DFT results

Calculations on a surface O atom (bonded to 2 Hf, and to C of the adsorbate; 1.0 Å below the adsorbate-free surface's top heavy atom) beside intact adsorbed hexafluoroacetylacetone (enol) on hydroxyl-covered m-HfO$_2$($\bar{1}$11) with terminal OH at 2.3/nm², bridging OH at 2.3/nm² and H$_2$O at 2.3/nm² (adsorbate coverage of 0.76 per nm²) with HSE06 ΔSCF on r2SCAN+rVV10 geometries (remark: its lab check passed, but had no case like this; at best metastable, as a reacted form is lower; a bond of the surface opens) yield an O 1s core ionization energy (relative to the vacuum level of the surface with no adsorbate, calibrated using one experimental peak) of 536.26 eV and an O 1s binding energy shift relative to the substrate peak of 1.53 eV.
Calculations on an O atom (in C4H12NOSi; bonded to H and Si; accepting an H bond from O, donating an H bond to O) of the adsorbed product of the step O-SiH2(NHtBu)* + OH → O-SiH(NHtBu)(OH)* + H (earlier: SiH2(NHtBu)2 binds at O-H and loses NHtBu as tBuNH2) on α-cristobalite SiO2(101) with 4.9 single silanols per nm² (coverage 0.61 per nm²) with PBEsol ΔSCF on r2SCAN+rVV10 geometries (remark: its lab check passed, but had no case like this; the product may have lower forms) yield an O 1s core ionization energy (relative to the vacuum level of the surface with no adsorbate, calibrated using one experimental peak) of 537.99 eV and an O 1s binding energy shift relative to the substrate peak of 0.05 eV.
Calculations on an O atom (bonded to C and Zr; one of 4 alike) of intact adsorbed Zr(OMe)4 on hydroxylated (0001) surface of α-Al$_2$O$_3$ with a bridging OH density of 15.3 nm⁻² (adsorbate coverage of 0.73 per nm²) with HSE06 ΔSCF on r2SCAN+rVV10 geometries (remark: its lab check passed, but had no case like this) yield an O 1s core ionization energy (relative to the vacuum level of the surface with no adsorbate, calibrated using one experimental peak) of 534.70 eV and an O 1s binding energy shift relative to the substrate peak of 0.54 eV.
Calculations on an O atom (in a molecule with no bond to the surface; bonded to H and C; accepting an H bond from N, donating an H bond to N) of intact adsorbed tBuCOOH on β-Si$_3$N$_4$(0001) (6.0 NH$_2$/nm², 6.0 NH/nm²) (adsorbate coverage of 0.67 per nm²) with r2SCAN ΔSCF on r2SCAN+rVV10 geometries (remark: its lab check passed, but had no case like this) yield an O 1s core ionization energy (relative to the vacuum level of the surface with no adsorbate, calibrated using one experimental peak) of 536.63 eV.
Calculations on an O atom (bonded to C, and to 3 Ta of the surface) of intact adsorbed HCOOH on clean Ta(110) surface (adsorbate coverage of 0.81 per nm²) with PBEsol ΔSCF on r2SCAN+rVV10 geometries yield an O 1s BE (vs. E$_F$, one-point calibration to experiment) of 532.38 eV.
With HSE06 ΔSCF on r2SCAN+rVV10 geometries, we obtain for an O atom (in C3H10AlN2O; bonded to C and Al; accepting 2 H bonds from N) of the adsorbed product of the step N-AlMe(OiPr)* + N2H4 → N-Al(OiPr)(NHNH2)* + CH4 (earlier: AlMe2(OiPr) monomer binds at N-H and loses Me as CH4) on AlN(10$\bar{1}$0) with one NH$_2$ adsorbed at each top-layer Al site and one H at each top-layer N site (adsorbate coverage of 1.08 per nm²) (remark: its lab check passed, but had no case like this; the product may have lower forms) an O 1s core ionization energy (relative to the vacuum level of the surface with no adsorbate, calibrated using one experimental peak) of 535.13 eV.
With PBEsol ΔSCF on r2SCAN+rVV10 geometries, we obtain for an O atom (in C4CrO4; bonded to C, and to Rh of the surface; one of 2 alike) of reacted Cr(CO)6 (split into C4CrO4 (on Rh) and 2 × CO (on Rh)) on clean Rh(111) surface (adsorbate coverage of 1.01 per nm²) (remark: its lab check passed, but had no case like this; other products may be lower) an O 1s BE (vs. E$_F$, one-point calibration to experiment) of 531.12 eV.
Calculations on a surface O atom (bonded to 3 Zr, and to Hf of the adsorbate; 1.1 Å below the adsorbate-free surface's top heavy atom; one of 2 alike) beside the adsorbed product of the step O-H* + O-Hf(NMe2)3* → (O)2Hf(NMe2)2* + HNMe2 (earlier: Hf(NMe2)4 binds at O-H and loses NMe2 as HNMe2) on ($\bar{1}$11)-oriented monoclinic ZrO$_2$ after surface hydroxylation (4.5 × 10¹⁴ OH/cm² in bridging sites) (adsorbate coverage of 0.75 per nm²) with r2SCAN ΔSCF on r2SCAN+rVV10 geometries (remark: its lab check passed, but had no case like this; the product may have lower forms) yield an O 1s core ionization energy (relative to the vacuum level of the surface with no adsorbate, calibrated using one experimental peak) of 534.25 eV, an O 1s binding energy shift relative to the substrate peak of -0.41 eV, an O 1s initial-state shift vs. the substrate line of -0.30 eV and a final-state term of ΔE$_B$(O 1s) relative to the substrate peak of -0.11 eV.
Calculations on a surface O atom (bonded to 3 Zn, and to Si of the adsorbate; 0.1 Å above the adsorbate-free surface's top heavy atom) beside the adsorbed product of the step SiH(NMe2)3 → SiH(NMe2)2* + NMe2* on bare wurtzite ZnO(10-10) (coverage 0.75 per nm²) with r2SCAN ΔSCF on r2SCAN+rVV10 geometries (remark: its lab check passed, but had no case like this; the product may have lower forms) yield an O 1s core ionization energy (relative to the vacuum level of the surface with no adsorbate, calibrated using one experimental peak) of 536.83 eV, an O 1s binding energy shift relative to the substrate peak of 1.36 eV, an O 1s initial-state shift vs. the substrate line of 0.79 eV and a final-state term of ΔE$_B$(O 1s) relative to the substrate peak of 0.57 eV.
Calculations on a surface O atom (bonded to Ru, and to W of the adsorbate; 1.0 Å above the adsorbate-free surface's top heavy atom) beside reacted WCl6 (split into Cl4W (on O and Ru) and 2 × Cl (on Ru)) on Ru(0001) surface with a 1/4 ML p(2×2) oxygen adlayer in hcp hollow sites (adsorbate coverage of 0.99 per nm²) with r2SCAN ΔSCF on r2SCAN+rVV10 geometries (remark: its lab check passed, but had no case like this; other products may be lower) yield an O 1s BE (vs. E$_F$, one-point calibration to experiment) of 530.48 eV.
Calculations on a surface O atom (bonded to H, and to C of the adsorbate; accepting an H bond from O, donating an H bond to O; 1.4 Å above the adsorbate-free surface's top heavy atom) beside reacted butanal (turned into C4H9O2 (with OH from the slab, on Ti)) on hydroxylated (001) face of anatase-phase TiO$_2$ bearing 4.7 terminal OH groups per square nanometer (adsorbate coverage of 0.78 per nm²) with HSE06 ΔSCF on r2SCAN+rVV10 geometries (remark: the real surface's full reconstruction is left out; other products may be lower) yield an O 1s core ionization energy (relative to the vacuum level of the surface with no adsorbate, calibrated using one experimental peak) of 538.38 eV and an O 1s binding energy shift relative to the substrate peak of 2.62 eV.
Calculations on an O atom (in C2H5O; bonded to C, and to Y of the surface; accepting 2 H bonds from O) of reacted EtOH (split into C2H5O (on Y) and H (on O)) on hydroxylated bixbyite Y$_2$O$_3$(111) substrate with 3.1 × 10¹⁴ bridging OH groups/cm² (adsorbate coverage of 0.52 per nm²) with PBEsol ΔSCF on r2SCAN+rVV10 geometries (remark: its lab check passed, but had no case like this; other products may be lower) yield an O 1s core ionization energy (relative to the vacuum level of the surface with no adsorbate, calibrated using one experimental peak) of 534.30 eV and an O 1s binding energy shift relative to the substrate peak of 1.15 eV.
Calculations on an O atom (bonded to 1 Al at 1.82 Å, 1 Hf at 2.05 Å and 1 W at 2.12 Å; bonded to the added Al; 1.3 Å outside the electrode's outer plane) at Al on W's site (in the electrode's outer plane) in a stack of amorphous HfO$_2$ film with W(110) top and bottom electrodes and 6.2 × 10¹⁴ cm⁻² of extra oxygen with r2SCAN ΔSCF (remark: atoms' shifts narrowly missed their lab check; one small model of the interface; the stack has a lower, rebuilt form; the oxide's binding energies are probably too high) yield a Fermi-level-referenced O 1s binding energy (calibrated with one measured line) of 530.53 eV.
Calculations on an O atom (in C5O5W; bonded to C; O-C 1.16 Å; one of 4 alike) of reacted W(CO)6 (split into C5O5W (on Pd) and CO (on Pd)) on clean Pd(111) surface (adsorbate coverage of 0.95 per nm²) with RPBE ΔSCF on r2SCAN+rVV10 geometries (remark: its lab check passed, but had no case like this; other products may be lower) yield an O 1s BE (vs. E$_F$, one-point calibration to experiment) of 531.19 eV.
Calculations on a surface O atom (bonded to 2 Ta, and to Zr of the adsorbate; 2.6 Å below the adsorbate-free surface's top heavy atom) beside the adsorbed product of the step O-Zr(NMe2)3* + H2O → O-Zr(NMe2)2(OH)* + HNMe2 (earlier: Zr(NMe2)4 binds at O-H and loses NMe2 as HNMe2) on amorphous Ta$_2$O$_5$ surface at a coverage of 4.7 OH per nm² (adsorbate coverage of 0.79 per nm²) with PBEsol ΔSCF on r2SCAN+rVV10 geometries (remark: its lab check passed, but had no case like this; one small patch, and a learned potential made the glass; the surface is metastable, as it has a lower form; one NMe2 had taken a further hydrogen beforehand, which the equation doesn't show; the product may have lower forms) yield an O 1s core ionization energy (relative to the vacuum level of the surface with no adsorbate, calibrated using one experimental peak) of 535.64 eV and an O 1s binding energy shift relative to the substrate peak of 0.30 eV.
With PBEsol ΔSCF on r2SCAN+rVV10 geometries, we obtain for an O atom (in C2HCoO2; bonded to C; one of 2 alike) of the adsorbed product of the step Si-H* + CoCp(CO)2 → Si-Co(CO)2* + CpH on (2×1)-reconstructed Si(100) surface with each dimer atom capped by one H (adsorbate coverage of 0.85 per nm²) (remark: its lab check passed, but had no case like this; the product may have lower forms) an O 1s core ionization energy (relative to the vacuum level of the surface with no adsorbate, calibrated using one experimental peak) of 537.23 eV.
Calculations on a surface O atom (bonded to 2 Ga, and to Zr of the adsorbate; 1.6 Å below the adsorbate-free surface's top heavy atom) beside the adsorbed product of the step O-H* + ZrCp(NMe2)3 → O-Zr(C5H5)(NMe2)2* + HNMe2 on hydroxylated β-Ga$_2$O$_3$(010) at a terminal OH coverage of 5.8 nm⁻² and a bridging OH coverage of 5.8 nm⁻² (adsorbate coverage of 0.73 per nm²) with PBEsol ΔSCF on r2SCAN+rVV10 geometries (remark: its lab check passed, but had no case like this; the product may have lower forms) yield an O 1s core ionization energy (relative to the vacuum level of the surface with no adsorbate, calibrated using one experimental peak) of 535.13 eV and an O 1s binding energy shift relative to the substrate peak of -0.64 eV.
With RPBE ΔSCF on r2SCAN+rVV10 geometries, we obtain for an O atom (bonded to C and Ti) of intact adsorbed Ti(OMe)4 on bare NiSi(010), in the setting Pnma, whose b is the shortest axis (coverage 0.89 per nm²) (remark: its lab check passed, but had no case like this; the thin slab distorts; the surface is metastable, as it has a lower form; partly dissociated, with a bond stretched by over 18%) an O 1s BE (vs. E$_F$, one-point calibration to experiment) of 531.84 eV.
Calculations on a surface O atom (bonded to H, Ga and In, and to Ga of the adsorbate; donating an H bond to O; 2.0 Å below the adsorbate-free surface's top heavy atom) beside the adsorbed product of the step O-H* + O-GaMe2* → (O)2GaMe* + CH4 (earlier: GaMe3 binds at O-H and loses Me as CH4) on amorphous InGaZnO$_4$ surface at a coverage of 6.9 OH per nm² (adsorbate coverage of 0.86 per nm²) with PBEsol ΔSCF on r2SCAN+rVV10 geometries (remark: its lab check passed, but had no case like this; one small patch, and a learned potential made the glass; the surface is metastable, as it has a lower form; the product may have lower forms) yield an O 1s core ionization energy (relative to the vacuum level of the surface with no adsorbate, calibrated using one experimental peak) of 536.14 eV and an O 1s binding energy shift relative to the substrate peak of 1.50 eV.
With PBEsol ΔSCF on r2SCAN+rVV10 geometries, we obtain for an O atom (in HO4Ru; bonded to Ru, and to 2 Ge of the surface) of reacted RuO4 (turned into HO4Ru (with H from the slab, on Ge)) on Ge(100)-(2×1), with one OH and one H on each dimer, and every OH on the same side of the row (coverage 0.78 per nm²) (remark: its lab check passed, but had no case like this; other products may be lower) an O 1s core ionization energy (relative to the vacuum level of the surface with no adsorbate, calibrated using one experimental peak) of 535.62 eV.
With PBEsol ΔSCF on r2SCAN+rVV10 geometries, we obtain for an O atom (in CHO2; bonded to C, and to Sn of the surface; one of 2 alike) of reacted HCOOH (split into CHO2 (on Sn) and H (on O)) on bare r-SnO$_2$(110) (rutile phase) (adsorbate coverage of 0.78 per nm²) (remark: its lab check passed, but had no case like this; other products may be lower) an O 1s core ionization energy (relative to the vacuum level of the surface with no adsorbate, calibrated using one experimental peak) of 538.77 eV and an O 1s binding energy shift relative to the substrate peak of 1.94 eV.
Calculations on an O atom (in O3Ru; bonded to Ru, and to 2 Si of the surface) of reacted RuO4 (split into O2Ru (on Ge and Si), O (on Ge and Si) and O (on Si)) on (2×1)-reconstructed Si$_{0.5}$Ge$_{0.5}$(100) with each dimer atom capped by a single Cl (adsorbate coverage of 0.82 per nm²) with HSE06 ΔSCF on r2SCAN+rVV10 geometries (remark: its lab check passed, but had no case like this; one random arrangement of the alloy; other products may be lower) yield an O 1s core ionization energy (relative to the vacuum level of the surface with no adsorbate, calibrated using one experimental peak) of 537.94 eV.
Calculations on an O atom (bonded to C and Ti, and to 2 Mo of the surface) of intact adsorbed Ti(OiPr)4 on clean Mo(110) surface (adsorbate coverage of 0.65 per nm²) with RPBE ΔSCF on r2SCAN+rVV10 geometries (remark: its lab check passed, but had no case like this) yield an O 1s BE (vs. E$_F$, one-point calibration to experiment) of 531.99 eV.
Calculations on an O atom (bonded to 1 Si at 1.61 Å and 1 Ti at 1.89 Å with an angle of 99°; bonded to the added Ti; 3.3 Å into the amorphous SiO2 from the electrode's outer plane) at Ti on Si's site (2.5 Å into the amorphous SiO2 from the electrode's outer plane) in a stack of amorphous SiO$_2$ film with Mo(110) top and bottom electrodes and 1.8 × 10¹⁴ cm⁻² of extra oxygen with LAK ΔSCF on r2SCAN geometries (remark: atoms' shifts narrowly missed their lab check; one small model of the interface; the stack has a lower, rebuilt form; includes a wider rearrangement of the stack; the oxide's binding energies are probably too high) yield a Fermi-level-referenced O 1s binding energy (calibrated with one measured line) of 530.48 eV.
Calculations on an O atom (in C5H7O2; bonded to C, and to Al of the surface; one of 2 alike) of the adsorbed product of the step Cu(acac)2 → Cu(acac)* + acac* on clean Al(111) surface (adsorbate coverage of 0.91 per nm²) with PBEsol ΔSCF on r2SCAN+rVV10 geometries (remark: its lab check passed, but had no case like this; the product may have lower forms) yield an O 1s BE (vs. E$_F$, one-point calibration to experiment) of 531.83 eV.
With r2SCAN ΔSCF, we obtain for an added O atom (bonded to 1 Si at 1.58 Å and 1 Ti at 1.84 Å with an angle of 134°; 1.8 Å into the amorphous SiO2 from the electrode's outer plane) at interstitial O (1.8 Å into the amorphous SiO2 from the electrode's outer plane) in a stack of amorphous SiO$_2$ sandwiched between TiN(001) electrodes with 1.7 additional O atoms/nm² (remark: atoms' shifts narrowly missed their lab check; one small model of the interface; the oxide's binding energies are probably too high) a Fermi-level-referenced O 1s binding energy (calibrated with one measured line) of 530.56 eV.
With RPBE ΔSCF on r2SCAN+rVV10 geometries, we obtain for an O atom (bonded to C, and to 3 Co of the surface) of intact adsorbed acetone on clean Co(0001) surface (adsorbate coverage of 1.19 per nm²) an O 1s BE (vs. E$_F$, one-point calibration to experiment) of 531.46 eV.
With r2SCAN ΔSCF on r2SCAN+rVV10 geometries, we obtain for an O atom (bonded to C and Hf; accepting an H bond from N; one of 4 alike) of intact adsorbed Hf(OMe)4 on TiN(111) slab capped by a complete layer of NH in place of the next N plane (adsorbate coverage of 1.08 per nm²) (remark: its lab check passed, but had no case like this; an idealized termination; the hole is probably overscreened in this small cell) an O 1s BE (vs. E$_F$, one-point calibration to experiment) of 530.67 eV.
With LAK ΔSCF on r2SCAN geometries, we obtain for an O atom (bonded to 1 Ti at 2.01 Å and 2 Hf at 2.02 to 2.16 Å; 2.8 Å from the defect's centre; 2.2 Å into the amorphous HfO2 from the electrode's outer plane) at C on O's site (0.4 Å outside the electrode's outer plane) in a stack of amorphous HfO2 between Ti3AlC(001) electrodes (remark: atoms' shifts narrowly missed their lab check; one small model of the interface; includes a wider rearrangement of the stack; atoms move off their sites; the stack's own moments are left out; the oxide's binding energies are probably too high) a Fermi-level-referenced O 1s binding energy (calibrated with one measured line) of 530.80 eV.
Calculations on an O atom (bonded to 3 Al at 1.80 to 1.82 Å; 5.2 Å from the defect's centre; 3.8 Å into the amorphous Al2O3 from the electrode's outer plane) at an O vacancy (2.0 Å into the amorphous Al2O3 from the electrode's outer plane) in a stack of amorphous Al$_2$O$_3$ sandwiched between TaN(001) electrodes with 4.8 additional O atoms/nm² with LAK ΔSCF on r2SCAN geometries (remark: atoms' shifts narrowly missed their lab check; one small model of the interface; the stack has a lower, rebuilt form; includes a wider rearrangement of the stack; the oxide's binding energies are probably too high) yield a Fermi-level-referenced O 1s binding energy (calibrated with one measured line) of 532.54 eV.
With r2SCAN ΔSCF on r2SCAN+rVV10 geometries, we obtain for an O atom (in CH3O; bonded to C, and to 2 In of the surface) of the adsorbed product of the step OH* + MeOH → OMe* + H2O on hydroxylated bixbyite In2O3(111), with 3.4 bridging OH per nm² (coverage 0.56 per nm²) (remark: the product may have lower forms) an O 1s core ionization energy (relative to the vacuum level of the surface with no adsorbate, calibrated using one experimental peak) of 535.08 eV, an O 1s binding energy shift relative to the substrate peak of 1.21 eV, an O 1s initial-state shift vs. the substrate line of 0.25 eV and a final-state term of ΔE$_B$(O 1s) relative to the substrate peak of 0.96 eV.
Calculations on an added O atom (bonded to 2 Ti at 1.81 to 1.82 Å with an angle of 102°; 1.8 Å into the amorphous Ta2O5 from the electrode's outer plane) at interstitial O (1.8 Å into the amorphous Ta2O5 from the electrode's outer plane) in a stack of amorphous Ta2O5 between TiN(001) electrodes with 5.2 more O per nm² with PBEsol ΔSCF on r2SCAN geometries (remark: atoms' shifts narrowly missed their lab check; one small model of the interface; includes a wider rearrangement of the stack; atoms move off their sites; the oxide's binding energies are probably too high) yield a Fermi-level-referenced O 1s binding energy (calibrated with one measured line) of 529.56 eV.